Computed values

crystal, case, method, remark, result
amorphous Si:H at 10 at.% H concentration (cell composition H12Si108), "one HCl molecule, at one cell's lowest site, centred 2.38 Å from the nearest atom of the undisturbed glass, closest contact H to Si 2.23 Å, at rest", r2SCAN+rVV10, "a learned potential made the glass; for the intact gas, which may also react with the glass", net molecular charge (Bader) -0.15 e; bond length of the molecule 1.346 Å; largest single-atom displacement of the glass network 0.21 Å; distortion energy of the glass matrix 0.10 eV
PSG with a 1:8 P:Si atomic ratio (modeled as Si32P4O74), "one CO molecule, at one cell's bottleneck, in a ring of 9 Si, 1 P and 10 O atoms, centred 2.22 Å from the nearest atom of the undisturbed glass, closest contact C to O 2.46 Å, at the transition state", r2SCAN+rVV10, the glass is a bond-switching model, net molecular charge (Bader) -0.03 e; bond length of the molecule 1.139 Å; largest single-atom displacement of the glass network 0.76 Å; distortion energy of the glass matrix 0.47 eV
a-SiO2 after densification, "one triplet O2 molecule, at one cell's lowest site, centred 2.8 Å from the nearest atom of the undisturbed glass, closest contact O to O 2.69 Å, at rest", r2SCAN+rVV10, the glass is a bond-switching model; the search can miss sites where the gas takes an electron or reacts, net molecular charge (Bader) -0.03 e; molecular spin moment ratio μ_mol/μ_free 0.99; bond length of the molecule 1.224 Å; largest single-atom displacement of the glass network 0.10 Å; distortion energy of the glass matrix 0.04 eV
organosilicate glass (SiCOH) with 25% of its bridges as Si-CH2-Si (Si32C16O48H32 model), "one CH4 molecule, at one cell's lowest site, centred 2.9 Å from the nearest atom of the undisturbed glass, closest contact H to H 2.57 Å, at rest", r2SCAN+rVV10, the glass is a bond-switching model, net molecular charge (Bader) 0.00 e; r_max (longest bond in the molecule) 1.093 Å; largest single-atom displacement of the glass network 0.06 Å; distortion energy of the glass matrix 0.00 eV
a-SiCN:H with 39 at.% H (modeled as Si36N22C28H54), "one N2 molecule, at one cell's lowest site, centred 2.75 Å from the nearest atom of the undisturbed glass, closest contact N to H 2.65 Å, at rest", r2SCAN+rVV10, the glass is a bond-switching model, net molecular charge (Bader) -0.03 e; bond length of the molecule 1.112 Å; largest single-atom displacement of the glass network 0.13 Å; distortion energy of the glass matrix 0.01 eV
amorphous phase of Si4O5N2, "one N2 molecule, at one cell's bottleneck, in a ring of 7 Si, 3 N and 4 O atoms, centred 2.18 Å from the nearest atom of the undisturbed glass, closest contact N to O 2.36 Å, at the transition state", r2SCAN+rVV10, a learned potential made the glass, net molecular charge (Bader) -0.08 e; bond length of the molecule 1.114 Å; largest single-atom displacement of the glass network 0.41 Å; distortion energy of the glass matrix 0.82 eV
amorphous phase of Al2SiO5, "one N2 molecule, at one cell's bottleneck, in a ring of 3 Al, 3 Si and 6 O atoms, centred 1.59 Å from the nearest atom of the undisturbed glass, closest contact N to O 2.37 Å, at the transition state", r2SCAN+rVV10, a learned potential made the glass; bonds of the glass change, net molecular charge (Bader) -0.08 e; bond length of the molecule 1.116 Å; largest single-atom displacement of the glass network 0.80 Å; distortion energy of the glass matrix 0.85 eV; residual strain energy after gas removal 0.17 eV
organosilicate glass (SiCOH) with two methyl groups to three Si (modelled as Si27C18O45H54), "one H2O molecule, at one cell's bottleneck, centred 2 Å from the nearest atom of the undisturbed glass, closest contact H to H 2.08 Å, at the transition state", r2SCAN+rVV10, the glass is a bond-switching model; a lower path may be missing, net molecular charge (Bader) -0.01 e; r_max (longest bond in the molecule) 0.968 Å; largest single-atom displacement of the glass network 1.40 Å; distortion energy of the glass matrix 0.22 eV
"a-SiO2 (1 OH per 6 Si, Si36O75H6 supercell)", "one N2 molecule, at one cell's bottleneck, centred 0.96 Å from the nearest atom of the undisturbed glass, closest contact N to H 2.12 Å, at the transition state", r2SCAN+rVV10, the glass is a bond-switching model; the barrier is only a lower bound for its path, net molecular charge (Bader) -0.02 e; bond length of the molecule 1.111 Å; largest single-atom displacement of the glass network 2.26 Å; distortion energy of the glass matrix 0.83 eV
amorphous phase of TiO2, "one H2 molecule, at one cell's bottleneck, in a ring of 5 Ti and 5 O atoms, centred 1.11 Å from the nearest atom of the undisturbed glass, closest contact H to O 1.98 Å, at the transition state", r2SCAN+rVV10, "a learned potential made the glass; for the intact gas, which may also react with the glass", net molecular charge (Bader) 0.00 e; bond length of the molecule 0.749 Å; largest single-atom displacement of the glass network 1.16 Å; distortion energy of the glass matrix 0.89 eV
"amorphous silicon nitride with 20 at.% incorporated H (SiN:H, simulated as Si44N62H26)", "one triplet O2 molecule, at one cell's lowest site, centred 3.02 Å from the nearest atom of the undisturbed glass, closest contact O to H 2.55 Å, at rest", r2SCAN+rVV10, the glass is a bond-switching model; the search can miss sites where the gas takes an electron or reacts, net molecular charge (Bader) -0.03 e; molecular spin moment ratio μ_mol/μ_free 0.99; bond length of the molecule 1.224 Å; largest single-atom displacement of the glass network 0.02 Å; distortion energy of the glass matrix 0.00 eV
borophosphosilicate glass with a 3:2:14 molar ratio of boron to phosphorus to silicon (model composition Si28B6P4O75), "one H2 molecule, at one cell's bottleneck, in a ring of 7 Si, 1 B, 3 P and 11 O atoms, centred 2.42 Å from the nearest atom of the undisturbed glass, closest contact H to O 2.25 Å, at the transition state", r2SCAN+rVV10, the glass is a bond-switching model, net molecular charge (Bader) 0.00 e; bond length of the molecule 0.744 Å; largest single-atom displacement of the glass network 0.27 Å; distortion energy of the glass matrix 0.06 eV
amorphous Si42C10O64 cell representing H-free SiOC with 9 at.% C, "one HF molecule, at one cell's bottleneck, in a ring of 8 Si, 2 C and 6 O atoms, centred 1.92 Å from the nearest atom of the undisturbed glass, closest contact H to O 1.54 Å, at the transition state", r2SCAN+rVV10, "the glass is a bond-switching model; for the intact gas, which may also react with the glass", net molecular charge (Bader) -0.04 e; bond length of the molecule 0.973 Å; largest single-atom displacement of the glass network 0.37 Å; distortion energy of the glass matrix 0.84 eV
hydrogenated amorphous silicon-carbon alloy (a-SiC:H) with 42 at.% H (model composition Si40C44H60), "one HCl molecule, at one cell's lowest site, centred 1.76 Å from the nearest atom of the undisturbed glass, closest contact H to H 1.44 Å, at rest", r2SCAN+rVV10, "the glass is a bond-switching model; for the intact gas, which may also react with the glass", net molecular charge (Bader) -0.05 e; bond length of the molecule 1.317 Å; largest single-atom displacement of the glass network 0.93 Å; distortion energy of the glass matrix 0.29 eV
amorphous SiOCN with 11% H (modelled as Si40O40N18C10H14), "one N2 molecule, at one cell's lowest site, centred 2.97 Å from the nearest atom of the undisturbed glass, closest contact N to H 2.47 Å, at rest", r2SCAN+rVV10, "the glass is a bond-switching model; for the intact gas, which may also react with the glass", net molecular charge (Bader) -0.01 e; bond length of the molecule 1.113 Å; largest single-atom displacement of the glass network 0.05 Å; distortion energy of the glass matrix 0.00 eV
a-SiCN:H with 21 at.% H (modeled as Si46N32C26H28), "one CH4 molecule, at one cell's lowest site, centred 2.46 Å from the nearest atom of the undisturbed glass, closest contact H to H 2.21 Å, at rest", r2SCAN+rVV10, "the glass is a bond-switching model; for the intact gas, which may also react with the glass", net molecular charge (Bader) -0.01 e; r_max (longest bond in the molecule) 1.095 Å; largest single-atom displacement of the glass network 0.05 Å; distortion energy of the glass matrix 0.01 eV